Simulation summary

monoclinic zirconium(IV) oxide (P2_1/c, #14), vacancy-N pair (V_O–N_O), charge 0, spin 1/2, on the O site with 4 Zr at a mean 2.21 Å and the O site with 3 Zr at a mean 2.09 Å, about C1 symmetry, nucleus: Zr with 7 O at 2.06 to 2.28 Å, 3.39 Å from the atom with the most spin by HSE06 (remark: hardly checked against measurements for such a metal; much of the isotropic part may be the PAW potential's error; the isotropic part is numerically unsure by about 3 MHz; the orbital term is left out, and may be large; the isotropic part lacks core polarization) → isotropic component of the ⁹¹Zr hyperfine tensor -8.84 MHz